Calculated properties

GaCo4Lu [F-43m, cubic] | mBEEF | formation energy -0.25 eV/atom